Within r2SCAN on r2SCAN+rVV10 geometries, an unsupported (001) nanosheet comprising 3 cationic layers of orthorhombic Pca21-ZrO₂ (spontaneous polarization along c, (1×2) supercell, 1 O²⁻/53 Å² shifted from the − face to the + face) (remark: not checked against measurements; the bare film is only metastable; it may have no barrier to the lower form; only metastable) is found to have a per-pair energy of adding charges to the surfaces of the bare film (negative means energetically favourable) of -2.037 eV.
Within LDA on r2SCAN+rVV10 geometries, an unsupported (111) nanosheet comprising 5 cationic layers of orthorhombic Pbcn-HfO₂ (indexing cell 4.9 Å × 5.7 Å × 5.2 Å, H₂O uptake of 4 per 48 Å² per side) (remark: the same calculation in r2SCAN+rVV10 missed its lab check; the bare film is only metastable) is found to have an adsorption energy per H₂O relative to the bare film (negative if favorable) of -1.718 eV.
an unsupported w-ZnO(0001) film (P6_3mc, 6 cation layers) ((2×2) cell, OH⁻(ads) on the (+) face, H⁺(ads) on the (−) face, 4 of each per 36 Å²) was studied in PBEsol on r2SCAN+rVV10 geometries (remark: not checked against measurements; unsure, as the film's gap is nearly or fully closed in r2SCAN+rVV10; without spin, though a triplet is lower in r2SCAN+rVV10; includes the effect of the field from its faces' net charge; the bare film is only metastable), where its H₂O uptake energy of the bare film, normalised to the number of charge pairs placed on its faces (negative if favourable) equals -0.654 eV.
Within one-shot HSE06 on r2SCAN+rVV10 orbitals and geometries, an unsupported (001) nanosheet comprising 8 cationic layers of orthorhombic Pca21-Hf₀.₅Zr₀.₅O₂ (polarization along c, alternating Hf and Zr planes, 1×2 supercell, 1 O²⁻ moved from the negative to the positive surface per 53 Å² cell) (remark: not checked against measurements; rough, as the bare film leaves this phase) is found to have a per-pair energy of adding charges to the surfaces of the bare film (negative means energetically favourable) of 3.402 eV.
Within r2SCAN+rVV10, a freestanding Al₂O₃ thin film with (001) surfaces and 6 cation layers derived from the bulk θ structure (C2/m) (11.8 × 2.9 × 5.6 Å cell setting, 2×1 lateral supercell, uptake of 5 H₂O per 34 Å² of each surface) (remark: this method missed its lab check) is found to have an adsorption energy per H₂O relative to the bare film (negative if favorable) of -1.502 eV.